SiO₂(101) (α-cristobalite, OSiMe3: 2.4 nm⁻², OH: 2.4 nm⁻²), surface O atom (bonded to H and Si, and to In of the adsorbate; 3.4 Å below the adsorbate-free surface's top heavy atom) beside intact adsorbed InMe3, areal coverage of 0.61 per square nanometer | r²SCAN+rVV10 (remark: one of several forms of this termination) | O–H bond length 0.97 Å | O–Si bond length 1.65 Å | interatomic distance of the O-In bond (substrate to adsorbate) 2.42 Å